DFT results

crystal  symmetry  case  theory  result
AuMgCuZn  F-43m, cubic  -  DFT (LDA)  mean density of states in a window of roughly ±0.2 eV centred on EF 0.262 states/eV per atom; average electron speed at the Fermi level 12.62 10⁵ m/s
HgI  Cmme, orthorhombic  -  DFT (LDA)  mean density of states in a window of roughly ±0.2 eV centred on EF 0.879 states/eV per atom; average electron speed at the Fermi level 3.173 10⁵ m/s
Nb2C  P-31m  on the lattice of W2C  DFT-PBEsol  mean density of states in a window of roughly ±0.2 eV centred on EF 0.475 states/eV per atom
MoNiGa  Imma  -  DFT (r2SCAN)  mean density of states in a window of roughly ±0.2 eV centred on EF 0.533 states/eV per atom; direction-averaged Drude plasma frequency 3.465 eV; direction-averaged resistivity scaling figure of merit (ρ0λ) 15.37 10⁻¹⁶ Ω m²
LaInGa  P3m1, trigonal  -  BEEF-vdW  mean density of states in a window of roughly ±0.2 eV centred on EF 0.539 states/eV per atom; average electron speed at the Fermi level 4.393 10⁵ m/s
Cu2PtNiAl2  P4mm, tetragonal  -  LAK  mean density of states in a window of roughly ±0.2 eV centred on EF 0.384 states/eV per atom
monteponite (CdO)  -  +2.4% biaxial strain in the (001) plane  SCAN  mean density of states in a window of roughly ±0.2 eV centred on EF 0.076 states/eV per atom; E_strain 8.826 meV per atom; mean in-plane stress σ∥ (positive = tensile) 4.298 GPa
TaAgCu2  I4/mmm, tetragonal  on the lattice of TaRuCu2  DFT (r2SCAN)  mean density of states in a window of roughly ±0.2 eV centred on EF 0.751 states/eV per atom; average electron speed at the Fermi level 3.370 10⁵ m/s; direction-averaged Drude plasma frequency 4.771 eV; free-carrier plasma energy in the ab plane 5.372 eV; ħω_p,c 3.248 eV; direction-averaged resistivity scaling figure of merit (ρ0λ) 9.735 10⁻¹⁶ Ω m²
Ta2Si3C5  P3m1, trigonal  -  rSCAN  mean density of states in a window of roughly ±0.2 eV centred on EF 0.281 states/eV per atom
AgSn2  I4/mcm, tetragonal  -  HISS  mean density of states in a window of roughly ±0.2 eV centred on EF 0.380 states/eV per atom
ZrTiN2  Pmmn, orthorhombic  -  HISS+SOC  mean density of states in a window of roughly ±0.2 eV centred on EF 0.297 states/eV per atom
Y2IrSi  Amm2, orthorhombic  -2% uniaxial strain along [001]  mBEEF  mean density of states in a window of roughly ±0.2 eV centred on EF 0.661 states/eV per atom; average electron speed at the Fermi level 3.361 10⁵ m/s
PdCu3  I4/mmm, tetragonal  -  hybrid DFT (HSE06)  mean density of states in a window of roughly ±0.2 eV centred on EF 0.237 states/eV per atom; average electron speed at the Fermi level 10.94 10⁵ m/s
SrAgZn2Al  Imm2  -  SCAN  mean density of states in a window of roughly ±0.2 eV centred on EF 0.491 states/eV per atom
TiAl2  Cmcm, orthorhombic  on the lattice of MoAl2  DFT (LDA)  mean density of states in a window of roughly ±0.2 eV centred on EF 0.654 states/eV per atom
Co4Rh  I4/m, tetragonal  -1% biaxial strain in the (001) plane  PBEsol+SOC  mean density of states in a window of roughly ±0.2 eV centred on EF 1.265 states/eV per atom; largest local magnetic moment (spin contribution) 1.735 μB; maximum absolute local orbital moment 0.080 μB